With PBEsol on HSE06 geometries, we obtain for Be on Si's site next to Cl on C's site in 4H-SiC (P63mc) (4H polytype, charge 0, spin 1/2, on the hexagonal site of C and the quasi-cubic site of Si, about C1 symmetry, nucleus: C with 4 Si at 1.86 to 1.90 Å, 4.38 Å from the atom with the most spin) an isotropic ¹³C hyperfine coupling a of 29.7 MHz, an axial ¹³C hyperfine coupling b (A∥ = a + 2b) of 0.84 MHz and a net spin on the atom (in its Voronoi cell) of 0.013 electrons.

Calculations on the gas-phase ligand-exchange reaction BCl(CH2CH3)2 + Zn(C2H5)2 → B(CH2CH3)3 + Zn(C2H5)Cl with PBE0-D3(BJ)//ωB97X-D3(BJ) (remark: not checked against measurements) yield a reaction enthalpy at 298 K of -72.3 kJ/mol.

With rev-vdW-DF2, we obtain for the band of the C-C stretch of CH bonded to two C and Hf (the higher in wavenumber of 2 such; 4 modes per cell) at the reacting site after the step O-H* + HfCp2Me2 → O-Hf(C5H5)2Me* + CH4 on α-cristobalite SiO2(101) slab bearing 4.9 single silanols (≡Si-OH) per square nanometer of surface (slab model with a cell area of 1.6 nm²) (remark: such values missed their lab check in r2SCAN+rVV10; the product may have lower forms) a harmonic wavenumber (intensity-weighted mean) of 1365 cm-1.

With r²SCAN+rVV10, we obtain for a bilayer of GaSe-type GaInSe2 (Se-Ga-In-Se from the bottom) on SnSe2 sliding from AbC AccA to AbC BaaB stacking (sites lettered from the bottom, anions in capitals, strained to a common lattice) (remark: not checked against measurements) a lattice constant of 3.844 Å, a biaxial strain of the SnSe2 layer of 0.74 %, a biaxial strain of the GaSe-type GaInSe2 (Se-Ga-In-Se from the bottom) layer of -0.74 %, a magnitude of the electrostatic potential step across a lone GaSe-type GaInSe2 layer on this lattice of 0.282 V, a change in the electrostatic potential step (vacuum above minus below) of -68.6 mV and a switchable 2D polarization (half the magnitude of the change in the vertical dipole per area) of 0.304 pC/m.

With r²SCAN, we obtain for a Zn atom (bonded to 4 O and 1 H; to 4 O without the defect; 2.00 Å from the defect) at interstitial H (charge -1; as H on metal; nearest metals Zn at 1.7 Å, Zn at 1.9 Å, Zn at 2.0 Å, Zn at 3.1 Å and Zn at 3.4 Å) in amorphous 1:3:6 indium-gallium-zinc oxide (remark: such values missed their lab check; a learned potential made the glass; usually not the lowest form at this charge; includes a lasting rearrangement of the glass) a quadrupole coupling C_Q of ⁶⁷Zn of -25.6 MHz and a field-gradient asymmetry η of 0.53.

With a mean-field microkinetic model on RPBE//rev-vdW-DF2 (worse than guessing on published processes), we obtain for thermal ALD of TiSi2 on Si/Ti-terminated C54-TiSi2(131) (axes a < b < c) from Ti(CH3CH(CH3)O)4, then SiHCl3, then H2 (doses: 10 Pa for 2 s then 100 Pa for 10 s then 100 Pa for 10 s, with 5 s purges) (remark: this model missed its lab check; growth from the precursor alone may be false; the model has no sink for the precursor's carbon, so any that stays limits growth; some by-products' volatility is assumed; saturation is unsure, as dense layers rebuild the surface; no growth of TiSi2, with solid TiC favoured; that may be false, as this functional puts deposition too far uphill) a net Si growth per cycle (200 °C) of 0.16 atoms/nm² and a net Ti growth per cycle (200 °C) of 0.084 atoms/nm².

With r²SCAN, we obtain for W_Mg in ordered Mg0.5Zn0.5O (Pmc21) (atomically ordered alloy) (remark: the spin is unsure) a local moment on the W atom (charge +1, in its PAW sphere) of 2.03 μB.

With r²SCAN+rVV10, we obtain for one Re atom on free-standing monolayer h-BN with a 21.8° tilt boundary of pentagons and heptagons, with N-N bonds (remark: this method missed its lab check; the saddle is unconfirmed) an energy relative to the free atom (at the transition state for passing through) of 0.83 eV, an energy relative to bulk Re (at the transition state for passing through) of 8.78 eV and an energy relative to an adatom on the pristine sheet (at the transition state for passing through) of 1.05 eV.

With PBE0-D3(BJ)//ωB97X-D3(BJ), we obtain for the gas-phase dissociative electron attachment e⁻ + Sc(NH2)(OEt)2 → Sc(OEt)2⁻ + NH2 (remark: not checked against measurements) a thermochemical threshold energy at 0 K of 3.53 eV.

Calculations on a Ga atom (with a share of the trapped electrons; neighbours O at 1.92, 1.94, 2.00 and 2.04 Å; nearest metal Ga at 2.49 Å; 3.25 Å from the defect) at interstitial H (charge -1; as a hydroxyl; nearest metals Ga at 2.4 Å, In at 2.6 Å, Ga at 2.7 Å, Ga at 2.8 Å and Ga at 3.1 Å) in non-crystalline In-Ga oxide of metal composition In:Ga = 1:2 with r²SCAN (remark: a learned potential made the glass; metals trap two of the electrons, and in HSE06 such forms are almost never as stable as charge +1; includes a lasting rearrangement of the glass) yield a gain of s electrons in the atom's sphere (relative to the same atom without the defect) of 0.07.

With GGA-PBEsol, we obtain for a kink in the close-packed A ledge with a square microfacet on the (111) surface plane of Cu (Fm-3m) (modeled as a stepped and kinked (15 13 23) surface, not reconstructed, inter-kink distance = 11.4 Å, terrace width = 8.3 Å) (remark: the same calculation in r2SCAN+rVV10 missed its lab check; not converged with the slab's thickness or the k-mesh) a mean distance between thermal kinks (estimated at 25 °C for independent kinks) of 52 nm and a mean distance between thermal kinks (estimated at 200 °C for independent kinks) of 5.8 nm.

With RPBE//r²SCAN+rVV10, we obtain for the reaction WF6 → WF5* + F* (dissociative adsorption) on clean Co(0001) (0.84 nm² simulation cell) (remark: r2SCAN+rVV10 missed its lab check on barriers; a higher saddle may lie on the way; the saddle covers only a later part of the step; the saddle covers only part of the step) a reverse barrier of 0.20 eV.

Calculations on the aqueous conversion of [Ce(H3SiO4)2(OH)(H2O)4] (capped octahedral, doublet, ligand bound by 2 O, protonated at O ×6) to [Ce(H2SiO4)(H3SiO4)(H2O)4] (capped octahedral, doublet, ligand bound by 3 O, protonated at O ×5) (balanced by liquid water; ligand, in any protonation state: silicate) with ωB97M-V/SMD//B3LYP-D4 with 12 explicit outer waters and a learned potential's vibrations (remark: not checked against measurements; unsure by about 10 kJ/mol) yield a standard Gibbs energy change at 25 °C of 26.0 kJ/mol.

With LAK on r²SCAN geometries, we obtain for a Ga atom (neighbours O at 1.86, 1.96, 1.97, 1.97 and 2.01 Å; nearest metal Ga at 3.04 Å; 4.2 Å from the defect) at an O vacancy holding one H (charge 0; as H on metal; the missing O was bonded to 4 Ga; nearest metals Ga at 1.7 Å, Ga at 2.2 Å, Ga at 2.2 Å, Ga at 2.3 Å and Ga at 3.4 Å) in a-Ga2O3 (remark: not checked against measurements; a learned potential made the glass; the isotropic part lacks core polarization; this form is never the stable one in HSE06) an isotropic ⁶⁹Ga hyperfine coupling of 81.0 MHz, a principal ⁶⁹Ga hyperfine value (smallest in size) of 78.0 MHz, a principal ⁶⁹Ga hyperfine value (middle in size) of 79.0 MHz and a principal ⁶⁹Ga hyperfine value (largest in size) of 87.0 MHz.

Calculations on the intermediate in the aqueous cleavage of the Si-O bond of Si(C(CH3)3)(OH)2-OSiH3 (a cluster model of a low-k film or a silane's monolayer) by water (3 further explicit waters, in pure water, associative path; at this point: adduct) with ωB97M-V/SMD//B3LYP-D4 yield a Si-O Wiberg bond order (bond to the leaving group) of 0.55, an intrinsic atomic orbital charge on the central Si of 1.73 e and an intrinsic atomic orbital charge on the leaving O of -1.04 e.

Calculations on the reaction CoI2* → CoI* + I* on Co/Si-terminated CoSi2(110) with RPBE//rev-vdW-DF2 (remark: DFT didn't follow the whole path) yield an activation barrier from the adsorbed reactant of 0.09 eV.

With HSE06, we obtain for Y on La's site next to Y on La's site in hexagonal La2O3 (P-3m1) (charge -1, spin 1/2, about C1 symmetry, nucleus: Y with 7 O at 2.22 to 2.95 Å, part of the defect, 5.26 Å from the atom with the most spin) (remark: the defect's images may have set the spin's place) a net spin on the atom (in its Voronoi cell) of 0.044 electrons, a net p spin on the atom (in its PAW sphere) of 0.004 electrons, a net d spin on the atom (in its PAW sphere) of 0.031 electrons and a net f spin on the atom (in its PAW sphere) of 0.002 electrons.

Calculations on the aqueous cleavage of the Si-Sb bond of SiH2(OH)-SbH2 (a cluster model of antimony-doped silicon) by OH⁻ with N(CH3)4⁺ (1 M pre-complexed etchant, +3 explicit H2O, direct reaction, no adduct formed) with B3LYP-D4/C-PCM (remark: this method missed its lab check) yield a Gibbs energy rise at 25 °C (between the two points that set ωB97M-V's barrier) of 68.3 kJ/mol.

Calculations on the etch step (*N)SiF3 + HF(g) + HF(g) → *NH + HF(g) + SiF4(g) (HF breaking the last Si-N back bond, with a second HF as the proton's relay; once the site has reacted with 2 HF; the site also has a dative bond to *NH2) on amorphous Si3N4 functionalized with NH2 (4.3/nm²) and NH (4.3/nm²) (reactant geometry at Si: r(Si–F) = 1.61, 1.61, 1.63 Å and r(Si–N) = 1.73, 2.15 Å, scissile bond 1.73 Å, A_cell = 1.16 nm²) with r²SCAN+rVV10 (remark: this method missed its lab check on barriers; a barrierless path may exist; a higher saddle may lie on the way; its edge-sharing tetrahedra may be unusually reactive; one patch of a glass that a learned potential made; one site of one small amorphous model; the relay never takes the proton; the saddle covers only part of the step; the surface is metastable, as it has a lower form) yield an activation barrier (from the adsorbed state) of 1.39 eV, a transition-state energy (relative to the separated reactants) of -0.10 eV and a reverse barrier (from an intermediate) of 1.73 eV.

Calculations on an added N atom (bonded to 1 Ti at 1.78 Å and 2 Zr at 2.09 to 2.15 Å; 2.0 Å into the amorphous ZrO2 from the electrode's outer plane) at N on O's site (2.0 Å into the amorphous ZrO2 from the electrode's outer plane) in a stack of amorphous ZrO2 between TiN(001) electrodes with 5.2 more O per nm² with PBEsol ΔSCF on r²SCAN geometries (remark: atoms' shifts narrowly missed their lab check; one small model of the interface) yield a core-level N 1s binding energy (from the Fermi level, calibrated to one measured line) of 395.65 eV, a core-level N 1s binding-energy shift (relative to the mean line inside the electrode without the defect) of -1.84 eV, an initial-state part of the N 1s shift (relative to the mean line inside the electrode without the defect) of -2.04 eV and a final-state (screening) part of the N 1s shift (relative to the mean line inside the electrode without the defect) of 0.20 eV.

Calculations on a Si atom (bonded to 1 H at 1.80 Å and 4 C at 1.89 to 1.93 Å; bonded to the added H; 5.3 Å into the 4H-SiC from the interface) at interstitial H (charge -1; 6.8 Å into the 4H-SiC from the interface) in a stack of nitrided SiO2 layer on (11-20)-oriented 4H-SiC with r²SCAN ΔSCF on HSE06 geometries (remark: atoms' shifts narrowly missed their lab check; one small model of the interface; the frozen core made Si's shifts 12% too large in test molecules) yield a core-level Si 2p binding-energy shift (relative to the mean line inside the 4H-SiC without the defect) of -0.65 eV.

With DD-PBE0 on HSE06 geometries, we obtain for Sn on Si's site next to interstitial Cr in diamond cubic Si (Fd-3m) (charge +1, spin 5/2, about C2v symmetry, nucleus: Si with 4 Si at 2.33 to 2.42 Å and 1 Cr at 2.48 Å, 2.48 Å from the atom with the most spin, mean of 2 alike) (remark: the isotropic part lacks core polarization) an isotropic ²⁹Si hyperfine coupling a of 6.58 MHz and an axial ²⁹Si hyperfine coupling b (A∥ = a + 2b) of 0.88 MHz.

Calculations on the reaction CH2C(O)CHC(CH)O* + O* → CHC(O)CHC(CH)O* + OH* on the Ir(100) surface with RPBE//rev-vdW-DF2 yield an activation barrier from the separately adsorbed reactants of 1.26 eV.

Calculations on Zn/RuO2(110) (single adatom, bare surface) (not reacted with the substrate) with r²SCAN+rVV10 (remark: this method missed its lab check; the slab's magnetism may be an artefact) yield a binding energy against the free atom (positive if bound) of 1.27 eV.